Simulation summary

Q: What does HSE06 give for W2Mo5C7 (P-6m2)?
A: The bulk modulus is 401 GPa.